* BiKO₂ in R-3m: DFT-PBE a 3.621 Å, c-axis lattice parameter 18.93 Å, mass density 6.491 g/cm^3, mean distance to the closest neighbouring atom 2.542 Å